r²SCAN run on Au₄Si [I4̄2m, No. 121], uniaxial strain ε = -4.5% along [110] finished: lowest zone-center optical phonon frequency (negative if imaginary) = 25.55 cm⁻¹
PBEsol run on Ba₂TlTaO₆ [Fm3̄m, No. 225], uniaxial strain ε = +1.6% along [001] finished: lowest zone-center optical phonon frequency (negative if imaginary) = -119.4 cm⁻¹